| Formula | Symmetry | Case | Theory | Remark | Formation energy [eV/atom] |
|---|---|---|---|---|---|
| Ag$_2$InGaS$_4$ | #121 | - | r2SCAN meta-GGA | - | -0.59 |
| EuLi$_4$P$_3$ | #123 | - | DFT (PBEsol) | - | -0.83 |
| Zn$_2$B$_2$SiO$_7$ | #113 | - | r2SCAN meta-GGA | - | -2.33 |
| NbNiCo$_2$ | #123 | - | AM05 | doubtful: it includes the strain energy of another functional's geometry | -0.22 |
| Ta$_3$Mo$_5$ | #44 | - | r2SCAN meta-GGA | - | -0.16 |
| Cr2Co3Cu | P4/mmm | - | PET-OMat-S (machine-learned potential) | - | 0.11 |
| HfPdRuGa | #216 | - | HSE06 hybrid DFT | - | -0.78 |
| Ti$_5$Co$_6$Cu | #71 | - | DFT (PBEsol) | - | -0.37 |
| Si$_3$Se$_4$ | #12 | - | DFT (PBEsol) | - | -0.14 |
| LaFeSe$_3$ | #62 | ferromagnetic | r2SCAN meta-GGA | - | -1.29 |
| SrPb$_2$Te$_3$ | #71 | - | DFT-LDA | - | -0.81 |
| InAl$_3$BP$_5$ | #160 | - | DFT-LDA | - | -0.28 |